| Formula | System | Theory | Remark | Result |
|---|---|---|---|---|
| amorphous HfO<sub>2</sub> with 6.7 OH/nm² | reaction HfCl4 → HfCl3* + Cl* at a full inhibitor layer of HCOOH (bound by HCOOH + OH* → CHO2* + H2O; 6.7 per nm²), in-plane cell area 1.19 nm², pressure of the gas 10 Pa | transition-state theory on optB88-vdW//r2SCAN+rVV10 | not checked against measurements; from a constrained structure, not a true saddle; one patch of a glass that a learned potential made; other bonds change too; the product can fall back, so it assumes a further step that takes 1 s; with estimated vibrations | log10 of the net rate per site in s⁻¹, ignoring competing reactions (150 °C) -17.7; log10 of the net rate per site in s⁻¹, ignoring competing reactions (250 °C) -16.9; log10 of the net rate per site in s⁻¹, ignoring competing reactions (350 °C) -16.3 |
| pristine TiN(100) | Mo(CO)6 adsorbed on a full inhibitor layer of benzenethiol (bound by PhSH → C6H5S* + ½ H2; 2.8 per nm²), in-plane cell area 1.78 nm², pressure of the gas 10 Pa | transition-state theory on rev-vdW-DF2//r2SCAN+rVV10 | not checked against measurements; its electronic state is in doubt; with estimated vibrations | log10 of the equilibrium fractional coverage by the intact molecule, ignoring reactions (250 °C) -9.3 |